First-principles data

1. SnTiSe$_{4}$ (P-3m1): PBE DOS within ~0.4 eV of E$_{F}$ 0.575 states/eV per atom